{"compound": "LaSeH", "space_group": "P-6m2, no. 187", "method": "WC", "minimum optical phonon frequency ω_min at the Γ point (imaginary modes negative) [cm-1]": 151.1, "strong-absorption onset (α = 10 μm⁻¹) [eV]": 2.857, "R at 589 nm [%]": 28.91, "optical constant n at 589 nm": 3.326, "k at 589 nm": 0.001, "optical constant n at 193 nm": 1.826}
{"compound": "Ta3Rh3Cu4", "space_group": "P3m1", "method": "MACE-MPA-0 (machine-learned potential)", "minimum optical phonon frequency ω_min at the Γ point (imaginary modes negative) [cm-1]": 24.77}
{"compound": "Y4BiSbS4", "space_group": "P4/mmm, no. 123", "method": "MACE-MPA-0 (machine-learned potential)", "minimum optical phonon frequency ω_min at the Γ point (imaginary modes negative) [cm-1]": -38.70}
{"compound": "Nb2WTa5", "space_group": "Imm2, no. 44", "method": "MACE-MPA-0 (machine-learned potential)", "minimum optical phonon frequency ω_min at the Γ point (imaginary modes negative) [cm-1]": 70.24}
{"compound": "Rh4NiSi2", "space_group": "R-3m, no. 166", "method": "hybrid DFT (HSE06)", "minimum optical phonon frequency ω_min at the Γ point (imaginary modes negative) [cm-1]": 143.0}
{"compound": "Hf2NiRh", "space_group": "P4/mmm, no. 123", "method": "PET-OMat-S (machine-learned potential)", "minimum optical phonon frequency ω_min at the Γ point (imaginary modes negative) [cm-1]": 75.51}
{"compound": "Hg4P6N12O", "space_group": "I-43m", "method": "PET-OMat-S (machine-learned potential)", "minimum optical phonon frequency ω_min at the Γ point (imaginary modes negative) [cm-1]": 60.70}
{"compound": "NaPbLaBr6", "space_group": "P3, no. 143", "method": "PET-MAD-S 1.6 (machine-learned potential)", "minimum optical phonon frequency ω_min at the Γ point (imaginary modes negative) [cm-1]": 29.54}
{"compound": "NbCrW", "space_group": "P-4m2, no. 115", "method": "PET-OMat-S (machine-learned potential)", "minimum optical phonon frequency ω_min at the Γ point (imaginary modes negative) [cm-1]": 93.42}
{"compound": "TiRuNi2Si5", "space_group": "P3m1, no. 156", "method": "PET-OMat-S (machine-learned potential)", "minimum optical phonon frequency ω_min at the Γ point (imaginary modes negative) [cm-1]": 88.65}
{"compound": "Y2ScGaN4", "space_group": "Cmmm", "method": "DFT (r2SCAN)", "minimum optical phonon frequency ω_min at the Γ point (imaginary modes negative) [cm-1]": -129.8}
{"compound": "Mg4AuCu2Al", "space_group": "C2/m, no. 12", "method": "PET-OMat-S (machine-learned potential)", "remark": "doubtful", "minimum optical phonon frequency ω_min at the Γ point (imaginary modes negative) [cm-1]": 52.40}
{"compound": "Hf6MoCo5", "space_group": "Immm", "method": "SevenNet-0 (machine-learned potential)", "minimum optical phonon frequency ω_min at the Γ point (imaginary modes negative) [cm-1]": -52.80}
{"compound": "TaCu5", "space_group": "P4/mmm, no. 123", "method": "ADP (force field)", "minimum optical phonon frequency ω_min at the Γ point (imaginary modes negative) [cm-1]": 96.76}
{"compound": "Sn2SiGeO8", "space_group": "I-4m2", "method": "DFT (PBEsol)", "minimum optical phonon frequency ω_min at the Γ point (imaginary modes negative) [cm-1]": 103.8, "average high-frequency dielectric constant": 4.219, "zero-frequency electronic refractive index (directional average)": 2.054}
{"compound": "Ti5Nb", "space_group": "Amm2", "method": "SevenNet-0 (machine-learned potential)", "remark": "doubtful", "minimum optical phonon frequency ω_min at the Γ point (imaginary modes negative) [cm-1]": 49.88}
{"compound": "Mg2AgCl5", "space_group": "Cmcm, no. 63", "method": "PBE0-1/3", "minimum optical phonon frequency ω_min at the Γ point (imaginary modes negative) [cm-1]": -32.06}
{"compound": "CrIr2Co", "space_group": "Pmmn, no. 59", "method": "PET-OMat-S (machine-learned potential)", "minimum optical phonon frequency ω_min at the Γ point (imaginary modes negative) [cm-1]": 113.3}
{"compound": "Pb2HgSe2Te", "space_group": "Cm, no. 8", "method": "DFT (PBEsol)", "minimum optical phonon frequency ω_min at the Γ point (imaginary modes negative) [cm-1]": 28.23}
{"compound": "In4GaAlAs6", "space_group": "Cm, no. 8", "method": "PET-MAD-S 1.6+D3(BJ) (machine-learned potential)", "minimum optical phonon frequency ω_min at the Γ point (imaginary modes negative) [cm-1]": 43.92}
{"compound": "TiMnPd6", "space_group": "P4/mmm, no. 123", "method": "DFT (LDA)", "minimum optical phonon frequency ω_min at the Γ point (imaginary modes negative) [cm-1]": 109.1}
{"compound": "Cu2ZnBr2I2", "space_group": "P1, no. 1", "method": "PET-MAD-S 1.6 (machine-learned potential)", "minimum optical phonon frequency ω_min at the Γ point (imaginary modes negative) [cm-1]": 51.06}
{"compound": "Pb2CdSeO6", "space_group": "Fm-3m, no. 225", "method": "BEEF-vdW", "minimum optical phonon frequency ω_min at the Γ point (imaginary modes negative) [cm-1]": -179.0}
{"compound": "Nb6FeSb2", "space_group": "P-62m", "method": "PET-OMat-S (machine-learned potential)", "minimum optical phonon frequency ω_min at the Γ point (imaginary modes negative) [cm-1]": -55.00}
{"compound": "SrCuGa", "space_group": "P63/mmc, no. 194", "method": "HSEsol", "minimum optical phonon frequency ω_min at the Γ point (imaginary modes negative) [cm-1]": 69.66}
{"compound": "NbRuCo4", "space_group": "F-43m, no. 216", "method": "DFT (PBEsol)", "minimum optical phonon frequency ω_min at the Γ point (imaginary modes negative) [cm-1]": 103.5}
{"compound": "LiGaSnSe4", "space_group": "I-4, no. 82", "method": "MACE-MPA-0 (machine-learned potential)", "minimum optical phonon frequency ω_min at the Γ point (imaginary modes negative) [cm-1]": 61.61}
{"compound": "Ta2TiWN2", "space_group": "P21/m, no. 11", "method": "SevenNet-0 (machine-learned potential)", "minimum optical phonon frequency ω_min at the Γ point (imaginary modes negative) [cm-1]": 63.40}
{"compound": "Ga2AlAs3", "space_group": "F222", "method": "PET-OMat-S (machine-learned potential)", "minimum optical phonon frequency ω_min at the Γ point (imaginary modes negative) [cm-1]": -36.85}
{"compound": "RbMg4As3", "space_group": "P4/mmm, no. 123", "method": "PET-OMAD-S+D3(BJ) (machine-learned potential)", "minimum optical phonon frequency ω_min at the Γ point (imaginary modes negative) [cm-1]": 59.96}
{"compound": "CaPtPdGe2", "space_group": "I-4m2, no. 119", "method": "hybrid DFT (HSE06)", "minimum optical phonon frequency ω_min at the Γ point (imaginary modes negative) [cm-1]": 57.78}
{"compound": "Pb3Zn3SeTe5", "space_group": "Cm", "method": "MACE-MPA-0 (machine-learned potential)", "remark": "doubtful: it relaxed to a cell whose proportions differ from the given one's by over 8%", "minimum optical phonon frequency ω_min at the Γ point (imaginary modes negative) [cm-1]": 19.84}